Simulation summary

According to DFT (r2SCAN), a two-dimensional (2D) nanosheet of PtTe2 has a hole mass (harmonic mean over directions) of 0.460 m_e.

According to GFN1-xTB (tight binding), trigonal ordered WS0.25Se1.75 in P3m1 (+1.6% (0001) biaxial strain) has a hole mass (harmonic mean over directions) of 0.762 m_e, an energy relative to the unstrained cell of 5.856 meV/atom and a mean in-plane stress, positive in tension of 3.093 GPa.

At the rev-vdW-DF2 level, trigonal K2Pb2PSb in P3m1 shows a hole mass (harmonic mean over directions) of 0.269 m_e, a shear modulus (Hill average) of 12.35 GPa, a Young's modulus (Hill average) of 30.99 GPa, an elastic constant C11 of 41.64 GPa and an elastic constant C12 of 13.97 GPa.

At the vdW-DF level, In2Ga2SSe3 in P3m1 shows a hole mass (harmonic mean over directions) of 0.244 m_e.

At the DFT (PBEsol) level, cubic ordered Al0.25Ga0.75P in P-43m ((001) plane strained biaxially by +2.4%, remaining dimensions unchanged) shows a hole mass (harmonic mean over directions) of 0.221 m_e, an energy relative to the unstrained cell of 12.92 meV/atom and a mean in-plane stress, positive in tension of 4.217 GPa.

At the DFT (PBEsol) level, rhombohedral ordered HfS1.75Se0.25 in R3m (remark: doubtful) shows a hole mass (harmonic mean over directions) of 0.346 m_e.

At the r²SCAN+D3(BJ) level, trigonal In4Ga4SSe7 in P3m1 (+1.5% (0001) biaxial strain) shows a hole mass (harmonic mean over directions) of 0.346 m_e, an energy relative to the unstrained cell of 3.552 meV/atom and a mean in-plane stress, positive in tension of 1.448 GPa.

According to DFT (PBEsol), triclinic Sn3Ge3Si6N16 in P1 (remark: doubtful) has a hole mass (harmonic mean over directions) of 1.699 m_e.

At the DFT (PBE) level, rhombohedral ordered Sc0.6Al0.4N in R-3m shows a hole mass (harmonic mean over directions) of 0.420 m_e.

At the DFT (PBE) level, orthorhombic ordered Hf0.5Zr0.5O2 in Cmmm (+1% (001) biaxial strain) shows a hole mass (harmonic mean over directions) of 2.132 m_e, an energy relative to the unstrained cell of 2.461 meV/atom and a mean in-plane stress, positive in tension of 3.308 GPa.

At the DFT (PBEsol) level, perovskite KZnF3 in Pm-3m (+2% uniaxial strain along [001]) (remark: doubtful) shows a hole mass (harmonic mean over directions) of 1.089 m_e.

At the r²SCAN+D4 level, tetragonal CdI2 in P42/nmc (remark: doubtful) shows a hole mass (harmonic mean over directions) of 0.755 m_e.

At the DFT (r2SCAN) level, orthorhombic ordered Hf0.25Zr0.75O2 in Pmmm shows a hole mass (harmonic mean over directions) of 1.942 m_e.

According to rev-vdW-DF2, hexagonal BN (+0.75% [0001] uniaxial strain) (remark: doubtful) has a hole mass (harmonic mean over directions) of 1.141 m_e.

At the DFT (r2SCAN) level, monoclinic Ba2SrTi3O9 in Cm (+0.5% (001) biaxial strain) (remark: doubtful) shows a hole mass (harmonic mean over directions) of 1.230 m_e.

At the DFT (PBE) level, rhombohedral InGaAl2O6 in R3 (+1% (0001) biaxial strain) (remark: doubtful) shows a hole mass (harmonic mean over directions) of 1.769 m_e.